Calculated properties

According to TASK, an O vacancy near the interface of orthorhombic Hf0.5Zr0.5O2(100) on amorphous Al2O3 (2.1 Å into orthorhombic Hf0.5Zr0.5O2 from interface 2, site bonded to 1 Hf + 2 Zr) (remark: one site in one model; shallow levels aren't counted) has a favoured charge state with the Fermi level at the valence band edge of orthorhombic Hf0.5Zr0.5O2 of 2 e and a thermodynamically stable charge state at E_F = E_CBM of orthorhombic Hf0.5Zr0.5O2 of -2 e.